Relaxed structures from a DFT study of Cu on Ga's site at the Ga core of the Lomer edge dislocation in GaAs (F-43m)

They can include metastable forms and reference structures, such as a clean host or a free molecule. Learned potentials proposed many of the starting structures, and made any amorphous part.

The defect in the dipole's cell (As280CuGa279, charge +1, net moment 0.8 μB), relaxed in r2SCAN:
560
Lattice="19.9079 -20.1493 -2.0116 19.9108 20.1493 1.9971 0 0 16.0337" pbc="T T T"
Ga 19.95 -18.016 -0.013
As 22.041 -16.575 -0.014
As 18.071 -16.523 -0.015
Ga 20.446 -12.265 -0.015
Ga 24.436 -12.295 -0.014
Ga 16.556 -12.158 -0.016
Ga 12.632 -11.979 -0.008
As 26.513 -10.891 -0.012
As 18.537 -10.765 -0.014
As 22.456 -10.823 -0.013
As 10.614 -10.669 -0.006
As 14.645 -10.687 -0.014
Ga 8.617 -6.667 -0.003
Ga 12.6 -6.676 -0.008
Ga 16.504 -6.566 -0.01
Ga 20.375 -6.483 -0.01
Ga 24.382 -6.475 -0.011
Ga 28.47 -6.382 -0.011
Ga 32.582 -6.38 -0.011
As 10.613 -5.365 -0.004
As 6.712 -5.214 -0.002
As 14.507 -5.225 -0.008
As 18.361 -5.04 -0.009
As 22.322 -5.031 -0.01
As 26.357 -4.979 -0.011
As 34.688 -4.977 -0.013
As 30.524 -4.857 -0.012
Ga 9.389 -1.235 0.002
Ga 11.823 -1.239 -0.005
Ga 1.528 -0.796 -0.021
Ga 5.538 -0.81 0
Ga 15.676 -0.822 -0.006
Ga 19.694 -0.744 -0.008
Ga 23.731 -0.7 -0.009
Ga 37.32 -0.706 -0.022
Ga 27.82 -0.622 -0.01
Ga 33.228 -0.624 -0.014
As 19.545 -19.406 1.993
Ga 22.262 -15.154 1.992
Ga 18.293 -15.105 1.992
As 20.33 -13.684 1.992
As 24.348 -13.746 1.992
As 16.477 -13.525 1.994
Ga 18.538 -9.371 1.993
Ga 22.459 -9.378 1.992
Ga 26.503 -9.401 1.993
Ga 10.612 -9.327 1.999
Ga 14.637 -9.343 1.995
As 8.602 -8.01 2.001
As 12.63 -8.022 1.995
As 16.584 -7.939 1.994
As 20.475 -7.908 1.994
As 24.465 -7.936 1.993
As 28.511 -7.88 1.993
Ga 10.603 -4.032 1.999
Ga 6.827 -3.855 2.004
Ga 14.385 -3.863 1.995
Ga 18.164 -3.628 1.995
Ga 22.135 -3.6 1.995
Ga 26.224 -3.523 1.993
Ga 34.827 -3.523 1.991
Ga 30.527 -3.364 1.992
As 8.782 -2.515 2.002
As 12.435 -2.518 1.999
As 5.105 -2.208 2.002
As 16.113 -2.214 1.997
As 20.051 -2.149 1.996
As 24.06 -2.119 1.995
As 36.984 -2.119 1.988
As 28.223 -2.024 1.994
As 32.823 -2.025 1.991
Ga 8.18 1.908 2.001
Ga 13.037 1.908 2
Ga 4.051 2.083 1.99
Ga 17.174 2.096 1.998
Ga 21.191 2.145 1.997
Ga 25.128 2.206 1.996
Ga 35.918 2.199 1.987
Ga 28.79 2.683 1.993
Ga 32.255 2.683 1.993
As 10.616 3.104 2.001
As 6.238 3.462 1.998
As 14.989 3.46 2.001
As 19.096 3.581 2
As 23.068 3.639 1.998
As 26.768 3.937 1.995
As 34.279 3.931 1.991
As 30.522 4.282 1.994
Ga 8.605 7.716 2.002
Ga 12.634 7.719 2
Ga 16.705 7.864 2
Ga 20.695 7.901 2
Ga 24.588 8.013 1.996
Ga 28.505 8.178 1.993
As 10.618 9.242 2.001
As 14.629 9.264 1.999
As 18.683 9.337 2
As 22.603 9.401 1.998
As 26.498 9.481 1.995
Ga 24.617 13.609 1.991
Ga 16.76 13.68 2.002
Ga 20.759 13.686 2
As 18.807 15.124 1.999
As 22.761 15.143 1.985
Ga 19.948 -18.013 3.996
As 22.041 -16.574 3.997
As 18.07 -16.52 3.998
Ga 20.446 -12.264 3.999
Ga 24.435 -12.295 3.999
Ga 16.554 -12.156 4.004
Ga 12.63 -11.977 4.004
As 26.512 -10.891 3.997
As 18.536 -10.764 4
As 22.456 -10.823 3.998
As 10.613 -10.668 4.005
As 14.643 -10.686 4.003
Ga 8.62 -6.668 4.006
Ga 12.602 -6.678 3.999
Ga 16.505 -6.568 3.998
Ga 20.375 -6.483 3.998
Ga 24.382 -6.476 3.997
Ga 28.47 -6.383 3.997
Ga 32.581 -6.381 3.997
As 10.616 -5.365 4.003
As 6.716 -5.218 4.009
As 14.508 -5.226 3.999
As 18.361 -5.04 3.999
As 22.322 -5.032 3.998
As 26.357 -4.979 3.997
As 34.688 -4.977 3.996
As 30.523 -4.858 3.997
Ga 9.389 -1.237 4.007
Ga 11.823 -1.241 4.001
Ga 5.538 -0.821 4.008
Ga 15.676 -0.822 4.001
Ga 1.53 -0.745 4.01
Ga 19.694 -0.744 4
Ga 23.731 -0.7 3.999
Ga 37.316 -0.704 3.993
Ga 27.82 -0.623 3.998
Ga 33.227 -0.623 3.995
As 7.74 0.527 4.006
As 13.481 0.523 4.005
As 3.666 0.696 4.006
As 17.557 0.692 4.003
As 21.588 0.745 4.001
As 25.623 0.819 4
As 35.423 0.816 3.993
As 29.279 1.346 3.997
As 31.766 1.346 3.997
Ga 10.618 4.633 4.004
Ga 6.405 4.901 4.004
Ga 14.825 4.906 4.005
Ga 18.879 5.006 4.004
Ga 22.847 5.055 4.002
Ga 26.676 5.31 3.999
Ga 34.37 5.304 3.995
Ga 30.521 5.582 3.998
As 8.582 6.209 4.004
As 12.651 6.211 4.004
As 16.791 6.407 4.005
As 20.81 6.477 4.005
As 24.662 6.637 4.001
As 28.511 6.847 4
As 32.533 6.84 3.995
Ga 10.619 10.746 4.004
Ga 14.639 10.752 4.005
Ga 18.679 10.783 4.005
Ga 22.599 10.795 4.003
Ga 26.499 10.83 3.998
As 16.67 12.217 4.004
As 24.548 12.233 3.999
As 12.629 12.272 4.004
As 20.661 12.254 4.003
Ga 19.001 16.547 4.005
Ga 22.963 16.53 4.005
As 21.074 18.001 4.013
As 19.551 -19.414 5.994
Ga 22.264 -15.163 6.009
Ga 18.303 -15.123 6.012
As 20.332 -13.689 6.005
As 24.349 -13.749 6.002
As 16.485 -13.536 6.012
Ga 18.537 -9.368 6.003
Ga 22.46 -9.377 6.003
Ga 26.503 -9.401 6.002
Ga 10.611 -9.326 6.009
Ga 14.634 -9.337 6.006
As 8.6 -8.008 6.012
As 12.626 -8.017 6.006
As 16.583 -7.936 6.003
As 20.475 -7.906 6.003
As 24.466 -7.936 6.002
As 28.511 -7.88 6.001
Ga 10.603 -4.032 6.005
Ga 6.829 -3.855 6.013
Ga 14.385 -3.863 6.003
Ga 18.164 -3.628 6.003
Ga 22.134 -3.6 6.003
Ga 26.224 -3.524 6.002
Ga 34.826 -3.523 6
Ga 30.527 -3.365 6.001
As 8.783 -2.514 6.01
As 12.435 -2.518 6.006
As 5.106 -2.207 6.016
As 16.113 -2.215 6.005
As 20.051 -2.149 6.004
As 24.06 -2.119 6.003
As 36.983 -2.118 5.999
As 28.223 -2.024 6.002
As 32.823 -2.025 6
Ga 8.18 1.909 6.01
Ga 13.037 1.907 6.008
Ga 4.05 2.084 6.022
Ga 17.174 2.096 6.006
Ga 21.19 2.145 6.005
Ga 25.128 2.206 6.004
Ga 35.918 2.201 5.998
Ga 28.789 2.683 6.001
Ga 32.255 2.683 6.001
As 10.616 3.104 6.008
As 6.238 3.463 6.01
As 14.988 3.459 6.01
As 19.096 3.581 6.008
As 23.067 3.639 6.006
As 26.767 3.937 6.003
As 34.279 3.932 5.999
As 30.522 4.282 6.001
Ga 8.605 7.716 6.007
Ga 12.633 7.717 6.008
Ga 16.705 7.863 6.009
Ga 20.695 7.901 6.009
Ga 24.589 8.014 6.005
Ga 28.502 8.182 6.004
As 10.618 9.241 6.007
As 14.627 9.261 6.009
As 18.683 9.336 6.01
As 22.604 9.402 6.009
As 26.494 9.487 6.007
Ga 24.628 13.593 6.01
Ga 16.755 13.675 6.009
Ga 20.76 13.676 6.01
As 18.808 15.119 6.009
As 22.773 15.117 6.012
Ga 19.977 -18.065 8.024
As 18.088 -16.554 8.02
As 22.053 -16.594 8.007
Ga 20.445 -12.263 8.008
Ga 24.436 -12.296 8.007
Ga 16.553 -12.152 8.01
Ga 12.631 -11.978 8.012
As 26.513 -10.891 8.006
As 18.537 -10.762 8.008
As 22.456 -10.823 8.006
As 10.613 -10.669 8.013
As 14.642 -10.683 8.01
Ga 8.617 -6.667 8.016
Ga 12.598 -6.674 8.009
Ga 16.504 -6.566 8.007
Ga 20.375 -6.482 8.007
Ga 24.382 -6.475 8.006
Ga 28.47 -6.382 8.005
Ga 32.581 -6.381 8.004
As 10.61 -5.362 8.012
As 6.711 -5.212 8.021
As 14.507 -5.224 8.008
As 18.361 -5.039 8.008
As 22.322 -5.031 8.007
As 26.358 -4.979 8.006
As 34.687 -4.978 8.004
As 30.524 -4.857 8.005
Ga 9.389 -1.235 8.014
Ga 11.824 -1.242 8.009
Ga 1.526 -0.785 8.04
Ga 5.538 -0.808 8.018
Ga 15.676 -0.822 8.009
Ga 19.694 -0.744 8.008
Ga 23.731 -0.7 8.007
Ga 37.318 -0.704 8.008
Ga 27.82 -0.623 8.007
Ga 33.227 -0.624 8.004
As 7.745 0.532 8.016
As 13.481 0.522 8.013
As 3.656 0.699 8.031
As 17.557 0.692 8.011
As 21.588 0.745 8.009
As 25.623 0.819 8.008
As 35.423 0.814 8.001
As 29.279 1.346 8.005
As 31.766 1.345 8.005
Ga 10.621 4.635 8.011
Ga 6.414 4.909 8.012
Ga 14.826 4.906 8.013
Ga 18.879 5.006 8.012
Ga 22.847 5.055 8.01
Ga 26.677 5.309 8.007
Ga 34.372 5.301 8.005
Ga 30.523 5.581 8.006
As 8.588 6.214 8.011
As 12.653 6.212 8.013
As 16.792 6.407 8.014
As 20.811 6.476 8.013
As 24.663 6.636 8.01
As 28.513 6.845 8.007
As 32.536 6.838 8.005
Ga 10.618 10.745 8.012
Ga 14.638 10.752 8.013
Ga 18.679 10.784 8.015
Ga 22.598 10.796 8.014
Ga 26.497 10.832 8.016
As 16.67 12.217 8.014
As 24.546 12.236 8.023
As 12.628 12.271 8.012
As 20.662 12.256 8.017
Ga 19.001 16.548 8.012
Ga 22.964 16.533 8.019
As 21.074 18.003 8.003
As 19.617 -19.515 10
Ga 22.261 -15.169 10.009
Ga 18.302 -15.12 10.01
As 24.348 -13.752 10.009
As 20.333 -13.69 10.009
As 16.483 -13.535 10.012
Ga 18.537 -9.366 10.011
Ga 22.46 -9.376 10.01
Ga 26.504 -9.401 10.01
Ga 10.612 -9.326 10.017
Ga 14.633 -9.335 10.013
As 8.599 -8.009 10.02
As 12.626 -8.016 10.014
As 16.583 -7.935 10.012
As 20.476 -7.905 10.011
As 24.467 -7.935 10.01
As 28.512 -7.879 10.01
Ga 10.599 -4.032 10.016
Ga 6.827 -3.853 10.026
Ga 14.385 -3.862 10.011
Ga 18.163 -3.627 10.012
Ga 22.135 -3.6 10.011
Ga 26.224 -3.523 10.01
Ga 34.831 -3.521 10.007
Ga 30.529 -3.364 10.009
As 8.78 -2.507 10.02
As 12.432 -2.519 10.015
As 5.112 -2.186 10.031
As 16.113 -2.213 10.014
As 20.051 -2.149 10.013
As 24.06 -2.119 10.012
As 36.986 -2.128 10.006
As 28.223 -2.024 10.01
As 32.824 -2.027 10.008
Ga 8.195 1.919 10.017
Ga 13.039 1.908 10.016
Ga 17.175 2.096 10.015
Ga 21.191 2.145 10.013
Ga 25.129 2.206 10.012
Ga 35.922 2.192 10.01
Ga 28.792 2.683 10.01
Ga 32.258 2.68 10.01
As 10.623 3.109 10.016
As 6.257 3.474 10.014
As 14.989 3.459 10.018
As 19.097 3.581 10.017
As 23.068 3.639 10.015
As 26.769 3.936 10.011
As 34.284 3.928 10.009
As 30.525 4.281 10.01
Ga 8.607 7.717 10.017
Ga 12.634 7.719 10.017
Ga 16.705 7.864 10.018
Ga 20.695 7.901 10.017
Ga 24.588 8.013 10.014
Ga 28.505 8.177 10.012
As 10.619 9.242 10.017
As 14.629 9.264 10.019
As 18.683 9.336 10.02
As 22.603 9.401 10.018
As 26.497 9.481 10.016
Ga 24.615 13.613 10.031
Ga 16.759 13.68 10.017
Ga 20.759 13.688 10.021
As 18.807 15.126 10.018
As 22.758 15.152 10.043
Ga 4.09 2.077 10.06
Ga 19.985 -18.077 11.991
As 18.094 -16.563 11.995
As 22.055 -16.598 12.007
Ga 20.446 -12.263 12.011
Ga 24.437 -12.297 12.011
Ga 16.553 -12.152 12.014
Ga 12.631 -11.978 12.019
As 26.513 -10.891 12.014
As 18.537 -10.762 12.014
As 22.457 -10.823 12.013
As 10.613 -10.669 12.02
As 14.643 -10.684 12.015
Ga 8.618 -6.668 12.023
Ga 12.599 -6.673 12.018
Ga 16.504 -6.565 12.015
Ga 20.375 -6.481 12.015
Ga 24.383 -6.475 12.014
Ga 28.472 -6.382 12.014
Ga 32.586 -6.378 12.014
As 10.61 -5.362 12.021
As 6.711 -5.214 12.027
As 14.507 -5.223 12.017
As 18.361 -5.039 12.016
As 22.322 -5.031 12.016
As 26.358 -4.978 12.014
As 34.691 -4.975 12.013
As 30.526 -4.857 12.014
Ga 9.388 -1.24 12.027
Ga 11.827 -1.246 12.019
Ga 5.54 -0.774 12.03
Ga 15.676 -0.822 12.018
Cu 1.635 -0.71 12.026
Ga 19.694 -0.744 12.017
Ga 23.731 -0.7 12.016
Ga 37.345 -0.711 12.008
Ga 27.821 -0.623 12.015
Ga 33.233 -0.627 12.012
As 7.76 0.542 12.023
As 13.48 0.522 12.022
As 3.615 0.692 12.021
As 17.556 0.692 12.019
As 21.588 0.745 12.018
As 25.624 0.819 12.017
As 35.436 0.803 12.01
As 29.282 1.345 12.013
As 31.77 1.342 12.014
Ga 10.622 4.637 12.021
Ga 6.418 4.908 12.021
Ga 14.827 4.906 12.022
Ga 18.88 5.006 12.021
Ga 22.847 5.054 12.019
Ga 26.677 5.308 12.016
Ga 34.373 5.3 12.012
Ga 30.524 5.579 12.014
As 8.59 6.216 12.022
As 12.654 6.213 12.022
As 16.792 6.407 12.023
As 20.811 6.476 12.022
As 24.663 6.635 12.018
As 28.514 6.842 12.016
As 32.536 6.837 12.012
Ga 10.62 10.746 12.021
Ga 14.643 10.758 12.023
Ga 18.68 10.787 12.022
Ga 22.594 10.798 12.022
Ga 26.498 10.828 12.02
As 16.674 12.225 12.025
As 24.547 12.231 12.026
As 12.63 12.273 12.021
As 20.66 12.261 12.025
Ga 19.047 16.582 12.006
Ga 22.94 16.604 12.052
As 21.042 18.102 12.096
As 19.555 -19.42 14.023
Ga 22.265 -15.165 14.008
Ga 18.307 -15.129 14.004
As 20.333 -13.692 14.011
As 24.349 -13.75 14.015
As 16.487 -13.541 14.01
Ga 18.538 -9.367 14.017
Ga 22.46 -9.377 14.016
Ga 26.504 -9.401 14.018
Ga 10.612 -9.326 14.024
Ga 14.634 -9.336 14.019
As 8.6 -8.01 14.027
As 12.627 -8.017 14.021
As 16.584 -7.936 14.019
As 20.476 -7.906 14.019
As 24.466 -7.935 14.018
As 28.512 -7.879 14.018
Ga 10.599 -4.033 14.026
Ga 6.825 -3.852 14.028
Ga 14.385 -3.861 14.02
Ga 18.163 -3.627 14.02
Ga 22.135 -3.6 14.02
Ga 26.224 -3.523 14.019
Ga 34.834 -3.52 14.018
Ga 30.53 -3.364 14.018
As 8.78 -2.51 14.029
As 12.432 -2.52 14.029
As 5.107 -2.189 14.023
As 16.113 -2.213 14.023
As 20.051 -2.149 14.021
As 24.06 -2.119 14.02
As 36.991 -2.128 14.013
As 28.224 -2.024 14.019
As 32.825 -2.027 14.017
Ga 8.197 1.919 14.028
Ga 13.039 1.908 14.025
Ga 4.093 2.073 13.988
Ga 17.175 2.096 14.023
Ga 21.191 2.145 14.022
Ga 25.129 2.206 14.021
Ga 35.923 2.19 14.01
Ga 28.792 2.682 14.017
Ga 32.259 2.679 14.018
As 10.624 3.109 14.028
As 6.258 3.473 14.028
As 14.99 3.459 14.027
As 19.097 3.581 14.025
As 23.068 3.639 14.023
As 26.769 3.936 14.02
As 34.285 3.926 14.014
As 30.527 4.279 14.018
Ga 8.607 7.717 14.027
Ga 12.635 7.719 14.026
Ga 16.706 7.865 14.026
Ga 20.694 7.901 14.025
Ga 24.587 8.013 14.022
Ga 28.505 8.177 14.019
As 10.619 9.243 14.026
As 14.629 9.265 14.026
As 18.683 9.338 14.027
As 22.603 9.401 14.025
As 26.497 9.48 14.022
Ga 24.616 13.609 14.026
Ga 16.775 13.696 14.026
Ga 20.754 13.697 14.026
As 22.763 15.147 14.03
As 18.817 15.154 14.026
As 21.046 18.096 15.947
As 7.744 0.532 16.029
As 13.482 0.523 16.03
As 3.655 0.695 16.014
As 17.557 0.693 16.028
As 21.588 0.745 16.026
As 25.623 0.819 16.025
As 35.424 0.812 16.018
As 29.279 1.346 16.022
As 31.766 1.344 16.023
Ga 10.621 4.636 16.032
Ga 6.414 4.908 16.03
Ga 14.826 4.906 16.03
Ga 18.879 5.006 16.029
Ga 22.847 5.055 16.027
Ga 26.677 5.308 16.023
Ga 34.374 5.299 16.018
Ga 30.525 5.579 16.021
As 8.588 6.214 16.032
As 12.653 6.213 16.031
As 16.792 6.407 16.03
As 20.81 6.476 16.029
As 24.663 6.636 16.026
As 28.515 6.842 16.023
As 32.537 6.837 16.019
Ga 10.62 10.746 16.03
Ga 14.643 10.758 16.029
Ga 18.68 10.788 16.03
Ga 22.595 10.798 16.028
Ga 26.499 10.828 16.025
As 16.674 12.225 16.027
As 24.548 12.231 16.027
As 12.63 12.273 16.029
As 20.661 12.261 16.027
Ga 19.054 16.582 16.047
Ga 22.935 16.596 16.017
